First-principles data

* Sn2Ti4C [I4/mmm]: r2SCAN meta-GGA Fermi-level density of states 0.42 per eV per atom
* Al2Sc5Sb [I4/mcm]: r2SCAN meta-GGA Sc 3d projected DOS at the Fermi level (states/eV per Sc atom) 0.95, Al 3p projected DOS at the Fermi level (states/eV per Al atom) 0.20, Sb 5s projected DOS at the Fermi level (states/eV per Sb atom) 0.011, Sb 5p projected DOS at the Fermi level (states/eV per Sb atom) 0.042
* Ti2Nb3Zn3 [Pmmm]: r2SCAN meta-GGA Fermi-level density of states 0.65 per eV per atom
* Al6Pt4La [P-6m2]: r2SCAN meta-GGA Bader partial charge averaged over La sites 1.62 e, Bader partial charge averaged over Pt sites -3.25 e, Bader partial charge averaged over Al sites 1.89 e
* Ge3As2P [C2/m]: r2SCAN+rVV10 shifted to the HSE06 gap calculated optical absorption onset relative to Eg 0.40 eV, optical absorption edge at 10 μm⁻¹ (direct transitions only) 2.31 eV, 589 nm absorption coefficient due to k-conserving transitions 7.5 per μm, ideal solar cell efficiency η (thickness L = 0.5 μm, direct absorption) 23.5 %
* Bi3V16O32 [P1]: r2SCAN+U Bader partial charge averaged over Bi sites 1.57 e, Bader partial charge averaged over V sites 2.11 e, Bader partial charge averaged over O sites -1.20 e
* SnMnF6 [R-3], 119Sn Mössbauer spectroscopy: r2SCAN meta-GGA δIS (Sn, rel. to CaSnO3 or SnO2) -0.28 mm/s, Mössbauer quadrupole splitting of tin 0.07 mm/s, main component Vzz of the EFG tensor at Sn -0.89 ×10²¹ V/m², (Vxx − Vyy)/Vzz at the Sn site 0.01
* FePtCu2 [I-4m2]: r2SCAN meta-GGA volume 13 Å^3/atom
* C16H16N2S2 [P-1]: r2SCAN+rVV10 calculated band gap 2.8 eV
* CmH2Cl [P-3m1]: r2SCAN+rVV10 electron band mass 4.80 m_0
* In8CuCa2 [P4/mmm]: r2SCAN meta-GGA volume-normalized absorption cross section of a small nanosphere in water (400–700 nm) 11 μm²/μm³, volume-normalized absorption cross section of a small nanosphere in water (700–1350 nm) 2.3 μm²/μm³
* Sc2Y3Ge3 [P63/mcm]: r2SCAN meta-GGA d(log moment)/d(log volume) 3.06, hydrostatic bulk modulus 79.2 GPa
* In3La7N2 [Cmmm]: r2SCAN meta-GGA imaginary part of the interband dielectric function at 0.5 eV 28, imaginary part of the interband dielectric function at 0.75 eV 32, imaginary part of the interband dielectric function at 1 eV 26, imaginary part of the interband dielectric function at 1.25 eV 31, imaginary part of the interband dielectric function at 1.5 eV 30, imaginary part of the interband dielectric function at 2 eV 18
* denningite-type MnCuTe4O10: r2SCAN+U main component Vzz of the EFG tensor at Cu -16.3 ×10²¹ V/m², (Vxx − Vyy)/Vzz at the Cu site 0.02, magnitude of CQ(Cu) 86.7 MHz, highest zero-field quadrupole resonance frequency of the Cu nuclei 43.4 MHz, main component Vzz of the EFG tensor at Mn -3.42 ×10²¹ V/m², (Vxx − Vyy)/Vzz at the Mn site 0.29
* MgEuCsTe3 [Cmcm]: r2SCAN+rVV10 formation enthalpy -1.3 eV/atom
* A15 V3Ir [Pm-3n]: r2SCAN meta-GGA main component Vzz of the EFG tensor at V 0.75 ×10²¹ V/m², (Vxx − Vyy)/Vzz at the V site 0.00, magnitude of CQ(V) 0.944 MHz, highest zero-field quadrupole resonance frequency of the V nuclei 0.202 MHz, main component Vzz of the EFG tensor at Ir 0.00 ×10²¹ V/m²
* Cd2NaCl5 [Cmcm]: r2SCAN with spin–orbit coupling magnitude of the valence-band spin splitting 0.00 meV, valence-band spin-splitting strength αv 0.00 eV Å, conduction-band spin splitting 0.00 meV, spin-splitting strength α in the conduction band 0.00 eV Å
* HfSrSb2 [R-3m]: r2SCAN+rVV10 bandwidth of hyperbolic dispersion 0.00 eV, ⟨ε2^inter⟩ (800–2500 nm) 14
* InCuIrNb [F-43m]: r2SCAN meta-GGA volume 16 Å^3/atom
* BiBa6Se2I3 [C2/m]: r2SCAN+rVV10 ħω_p 2.89 eV, vF,rms 5.91 ×10⁵ m/s, resistivity–mean free path product (ρλ) 35.6 ×10⁻¹⁶ Ω m², smallest intraband plasma frequency 2.78 eV, ωp,max 2.95 eV, best-axis ρλ 34.6 ×10⁻¹⁶ Ω m²
* Cs3AtCl2 [P-3m1]: r2SCAN+rVV10 E(VB) − E(VB−1) 0.00 eV
* La2InAl3 [Fmmm]: r2SCAN meta-GGA average QTAIM atomic volume of La 25.5 Å^3, average QTAIM atomic volume of In 36.0 Å^3, average QTAIM atomic volume of Al 24.3 Å^3
* PtMg11Sr [C2/m]: r2SCAN meta-GGA formation enthalpy -0.2 eV/atom
* LaSr2F8 [Immm]: r2SCAN shifted to the HSE06 gap real part of the refractive index for E ∥ a at 589 nm 1.57, refractive index along the b axis at 589 nm 2.64, real part of the refractive index for E ∥ c at 589 nm 1.76